| Formula | Theory | Remark | Barrier to interstitial diffusion of F along [11̄0] [eV] | Barrier to interstitial diffusion of F along [113̄] [eV] |
|---|---|---|---|---|
| F diffusion along the Σ11 (332)[1-10] symmetric tilt grain boundary in bcc W | r2SCAN | this method missed its lab check | 2.48 | 1.06 |